DFT results

compound, symmetry, case, theory, remark, result
monoclinic F6MgMo, C2/m, "O on the F site (O_F) (site 1 of 2), 1 out of 24", PBE0, doubtful, calculated widest gap near the Fermi level 3.091 eV
tetragonal Br4Cl2Cs2Po, I4/mmm, "I on the Br site (I_Br), 1 out of 16", MN12-SX, -, calculated widest gap near the Fermi level 3.444 eV; calculated gap between filled and empty levels 3.444 eV